First-principles data

Zr₄AlAsN₂ (P-6m2) by HISS => calculated electronic band gap 0.00 eV
Al₂PAs (P-4m2), under 4 GPa by AM05 => calculated electronic band gap 1.07 eV